Simulation summary

Within r2SCAN meta-GGA, monoclinic ordered Co2Ge0.25Si0.75 (#6) is found to have a magnetization M of 0.51 Bohr magnetons per atom.